transition-state theory on rev-vdW-DF2//r²SCAN+rVV10 gives the reaction Ru(tmm)(CO)3 → Ru(tmm)(CO)2* + CO (Ru(tmm)(CO)3 = tricarbonyl(trimethylenemethane)ruthenium) at a full inhibitor layer of HCOOH (bound by HCOOH + OH* → CHO2* + H2O; 1.4 per nm²) on methylated amorphous SiO2 with 2.8 Si-CH3/nm² and 1.4 OH/nm² (model of SiOCH) (1.45 nm² cell, gas at 10 Pa) (remark: not checked against measurements; an unconfirmed saddle; one patch of a glass that a learned potential made; the slab may have a lower form; with estimated vibrations) a log10 of the net turnover frequency in s⁻¹ at 150 °C, neglecting competing reactions of -17.1, a log10 of the net turnover frequency in s⁻¹ at 250 °C, neglecting competing reactions of -14.0 and a log10 of the net turnover frequency in s⁻¹ at 350 °C, neglecting competing reactions of -11.8.

r²SCAN+rVV10 predicts that GaEt3 adsorbed on TiN(111), with a full layer of O in the places of the next N, and H on one O in three (coverage 1.08 per nm², intact) (remark: an idealized termination) has an adsorption-induced deformation energy of the surface of 0.15 eV, a deformation energy of the adsorbate of 0.56 eV, an E_int between the deformed adsorbate and surface of -1.90 eV and a ΔEc,nl on adsorption (nonlocal dispersion term) of -0.62 eV.

HSE06 on r²SCAN geometries predicts that an O atom (bonded to 2 Ga and 1 Zn; 3.80 Å from the defect) at interstitial H (charge -1; as a hydroxyl; nearest metals Zn at 2.5 Å, In at 2.5 Å, In at 2.7 Å, Zn at 2.7 Å and Zn at 2.8 Å) in amorphous InGaZnO4 (cooled at 270 K/ps) (remark: such values missed their lab check; a learned potential made the glass; the structure isn't a minimum in HSE06; it may ionize in a larger cell; metals trap two of the electrons, and in HSE06 such forms are almost never as stable as charge +1; includes a lasting rearrangement of the glass; the sign means little, as η is near 1) has an electric quadrupole coupling constant C_Q of the O-17 nucleus of -4.32 MHz.

transition-state theory with Eckart tunneling on CCSD(T)//ωB97X-D3(BJ) gives the gas-phase silylation reaction SnCl4 + SiH4 → Sn(SiH3)Cl3 + HCl (remark: not checked against measurements; its basis overbinds saddles with such heavy atoms, so the barrier is probably too low) a log10 k_HPL at 100 °C (k in cm³/molecule/s) of -41.1, a log10 k_HPL at 200 °C (k in cm³/molecule/s) of -35.0, a log10 k_HPL at 300 °C (k in cm³/molecule/s) of -31.0 and a log10 k_HPL at 400 °C (k in cm³/molecule/s) of -28.1.

PBEsol predicts that oxygen interstitial in an amorphous Ta2O5 capacitor stack with TiN(001) electrodes and 5.2 additional O atoms per nm² (1.8 Å from the electrode's outer plane at interface 1, 8.6×10¹³ per cm²) (remark: one site in one model) has a Bader charge transfer from defect to electrode, in electrons gained by the electrode of -1.08 and a Bader partial charge of O of -1.06 e.

rev-vdW-DF2//r²SCAN+rVV10 predicts that the etch step (*N)2(*NH)SiH + HF(g) + H2O(g) → (*N)2(*NH)SiF + H2(g) + H2O(g) (HF replacing H, with H2O as the proton's relay) on β-phase Si3N4 (0001) surface functionalized with NH2 at 6.0 groups/nm² and NH at 6.0 groups/nm² (1.50 nm² cell) (remark: not checked against measurements) has an energy of co-adsorption of both molecules prior to reaction (exothermic negative) of -1.22 eV, a net energy change from isolated reactants to isolated products of -1.50 eV, a reaction energy from separated reactants to adsorbed products of -1.97 eV and a combined desorption energy of the two volatile products of 0.48 eV.

CCSD(T)//ωB97X-D3(BJ) gives the gas-phase dissociation SiHBrI2 → SiBrI2 + H (remark: not checked against measurements) a BDE(0 K) of 3.61 eV.

ωB97M(2)//PBE0-D3(BJ) predicts that the gas-phase reaction La(NMe2)3 + NH3 → La(NH2)(NMe2)2 + HNMe2 (remark: not checked against measurements) has a reaction enthalpy ΔHr at T = 298 K of 2.7 kJ/mol.

PBEsol gives the band of the symmetric As-H stretch of AsH2 bonded to Si (mixed with the Si-H stretch of SiH bonded to three Si; one mode per cell) at the reacting site after the step AsH3(g) → AsH2* + H* (at two bonded surface atoms (bare Si and bare Si)) on Si(110) slab with H atoms on the remaining surface sites (1.3 nm² cell) (remark: not checked against measurements; the product may have lower forms) an out-of-plane IR intensity per cell of 3.9 km/mol.

transition-state theory on ωB97M-V//r²SCAN+rVV10 predicts that the reaction C6H11O* + H* → C6H12O at a full inhibitor layer of 3-hexyne (bound by hexyne + H* → C6H11*; 2.7 per nm²) on a-TiO2 (4.1 OH/nm²) (1.46 nm² cell) (remark: r2SCAN+rVV10 missed its lab check on layers' densities and losses; one patch of a glass that a learned potential made; the loss may only thin the layer) has a log10 of the net turnover frequency in s⁻¹ at 150 °C, neglecting competing reactions of -6.3, a log10 of the net turnover frequency in s⁻¹ at 250 °C, neglecting competing reactions of -1.5, a log10 of the net turnover frequency in s⁻¹ at 350 °C, neglecting competing reactions of 1.8 and a log10 of the net turnover frequency in s⁻¹ at 450 °C, neglecting competing reactions of 4.2.

rev-vdW-DF2 predicts that the reaction Ti(CH3CH(CH3)O)4* → Ti(CH3CH(CH3)O)3* + CH3CH(CH3)O* on Si-terminated C54-TiSi2(111) (remark: this method puts whole depositions too far uphill) has an energy change of the surface reaction, each species adsorbed on its own of -0.16 eV.

HSE06 on r²SCAN geometries gives an O atom (bonded to 2 In and 1 Ga at 1.88 to 2.19 Å) in amorphous In-Ga-Zn oxide (In:Ga:Zn = 1:1:2) (defect-free, quenched sample 2) (remark: such values missed their lab check; a learned potential made the glass) an electric quadrupole coupling constant C_Q of the O-17 nucleus of 4.76 MHz.

r²SCAN+rVV10 gives a surface W atom (bonded to 10 W, and to 3 C of the adsorbate; 0.1 Å above the adsorbate-free surface's top heavy atom) beside reacted PhSH (split into C6H5S (on W) and H (on W)) on pristine W(110) (coverage 0.88 per nm²) (remark: other products may be lower) a W-W bond length (min) of 2.71 Å, a length of the longest tungsten–tungsten bond of 3.21 Å, a shortest W(surface)–C(adsorbate) bond length of 2.20 Å and a d_max(W–C) to the adsorbate of 2.58 Å.

r2SCAN predicts that Sn2Ta [No. 70] (r2SCAN structure, axes a < b < c) has a ballistic conductance per unit area across the (001) plane of 0.335 ×10¹⁵ S/m², a ballistic conductance per unit area across the (100) plane of 0.402 ×10¹⁵ S/m², a ballistic conductance per unit area across the (010) plane of 0.448 ×10¹⁵ S/m², a ballistic conductance per unit area across the (110) plane of 0.420 ×10¹⁵ S/m², a ballistic conductance per unit area across the (101) plane of 0.395 ×10¹⁵ S/m² and a ballistic conductance per unit area across the (011) plane of 0.442 ×10¹⁵ S/m².

RPBE//r²SCAN+rVV10 predicts that the Ni(100) surface carrying 1.0 adsorbed sulfur atoms per nm², with no termination before adsorption (0.96 nm² cell) (remark: r2SCAN+rVV10 missed its lab check on level shifts) has a work function of 4.86 eV and a Φ(modified) − Φ(unmodified) of 0.08 eV.

HSE06 gives vanadium on the Zn site in wurtzite ZnO [No. 186] a nearest-neighbor V-O distance (charge state +3) of 1.71 Å, a magnitude of the V displacement from its lattice site for defect charge +3 of 0.01 Å, a nearest-neighbor V-O distance (charge state +2) of 1.80 Å, a magnitude of the V displacement from its lattice site for defect charge +2 of 0.02 Å, a nearest-neighbor V-O distance (charge state +1) of 1.89 Å and a magnitude of the V displacement from its lattice site for defect charge +1 of 0.03 Å.